First-principles data

r2SCAN+rVV10 run on P42/nmc-phase ZrO2 whose cation sites are 6.25% Gd and whose O sites are 1.56% vacant, the vacancies compensating the dopant, lattice-matched to the polar phase's (001) plane under +3% biaxial strain, own minimum-energy orientation, cation disorder from a single Zr30Gd2O63 SQS (remark: the tetragonal cell is distorted, and is tetragonal only on average) finished: mean Bader charge of Gd = 2.23 e, mean Bader charge of Zr = 2.68 e, mean Bader charge of O = -1.35 e
r2SCAN+rVV10 run on Gd-doped polar orthorhombic Hf0.5Zr0.5O2 (Pca2₁) with Gd on 6.25% of cation sites and charge-compensating vacancies on 1.56% of O sites, lattice-matched to the polar phase's (001) plane under +3% biaxial strain, own minimum-energy orientation, cation disorder from a single Hf15Zr15Gd2O63 SQS finished: mean Bader charge of Gd = 2.20 e, mean Bader charge of Hf = 2.73 e, mean Bader charge of Zr = 2.68 e, mean Bader charge of O = -1.36 e
r2SCAN+rVV10 run on P42/nmc-phase HfO2 whose cation sites are 6.25% Gd and whose O sites are 1.56% vacant, the vacancies compensating the dopant, lattice-matched to the polar phase's (111) plane under -3% biaxial strain, own minimum-energy orientation, cation disorder from a single Hf30Gd2O63 SQS (remark: the tetragonal cell is distorted, and is tetragonal only on average) finished: mean Bader charge of Gd = 2.22 e, mean Bader charge of Hf = 2.72 e, mean Bader charge of O = -1.36 e
r2SCAN+rVV10 run on tetragonal polymorph of Hf0.5Zr0.5O2 (P42/nmc) with 6.25% of its cation sites taken by Gd and 6.25% by Ta, zero stress, one Hf14Zr14Gd2Ta2O64 special quasirandom structure (SQS) finished: mean Bader charge of Gd = 2.22 e, mean Bader charge of Hf = 2.74 e, mean Bader charge of Zr = 2.70 e, mean Bader charge of Ta = 3.00 e, mean Bader charge of O = -1.35 e
r2SCAN+rVV10 run on tetragonal (P42/nmc) HfO2 co-doped with Gd on 6.25% and Ce on 3.12% of the cation sites, with compensating vacancies on 1.56% of the O sites, zero stress, one Hf29Gd2CeO63 special quasirandom structure (SQS) finished: mean Bader charge of Gd = 2.22 e, mean Bader charge of Hf = 2.73 e, mean Bader charge of Ce = 2.42 e, mean Bader charge of O = -1.37 e
r2SCAN+rVV10 run on Gd-doped polar orthorhombic HfO2 (Pca2₁) with Gd on 12.5% of cation sites and charge-compensating vacancies on 3.12% of O sites, (001) film, equibiaxial strain -2%, one SQS realization, cell contents Hf28Gd4O62 finished: mean Bader charge of Gd = 2.20 e, mean Bader charge of Hf = 2.72 e, mean Bader charge of O = -1.37 e